Formula & Space group & Method & Near-Fermi-level density of states (DOS, window half-width ≈ 0.4 eV) [states/eV per atom] \\
\hline
MgHf2In3 & P2/m & optPBE-vdW & 0.419 \\